Calculated properties

crystal  symmetry  functional  remark  magnetic moment per atom [μB/atom]
Sm2MnTiO6  P21/c  DFT-HSE06  4f moments left out  0.0
LiInW2O8  C2/c  r²SCANh  -  0.0
Nd5Tl3  I4/mcm  DFT-PBE  4f moments left out  0.0
SiPN3  Cc  DFT-r2SCAN  -  0.0
Ti3O  Immm  DFT-r2SCAN  -  0.0
YPtBr  P4/nmm  r²SCAN+rVV10  -  0.0
Zr4CoP  P4/mcc  DFT-r2SCAN  the magnetic order is undecided  0.0
Hf2SnN4  Fd-3m  r²SCAN+rVV10  -  0.0
KMn2AsTe  I4mm  DFT-r2SCAN  -  0.0
K2Cd2O3  P21/c  DFT-PBE  -  0.0
CaNbF7  Pmmn  DFT-HSE06  -  0.0
SbNS2F6  C2/m  rev-vdW-DF2  -  0.0